We ran HSE06 on r²SCAN geometries on an O atom (bonded to 1 In and 2 Ga; 3.07 Å from the defect) at an O vacancy (charge +2; the missing O was bonded to 2 In and 1 Ga; nearest metals In at 2.3 Å, In at 2.5 Å, Ga at 3.0 Å, In at 3.2 Å and Ga at 3.4 Å) in amorphous InGaZnO₄ (a-InGaZnO₄) (remark: such values missed their lab check; a learned potential made the glass) and found that its quadrupole coupling C_Q of ¹⁷O is 5.89 MHz.